Computed values

Formula & Symmetry & System & Functional & Result \\
\hline
KMgBi & P4/nmm, tetragonal & +0.75% [100]/[001] shear strain & PET-OMAD-S (machine-learned potential) & wavenumber of the lowest-lying optical phonon at the Brillouin zone centre (negative if imaginary) 51.16 cm^-1 \\
Co4GeSi3 & Pm & - & GGA-PBE & cell volume per atom 12.1 Å³/atom \\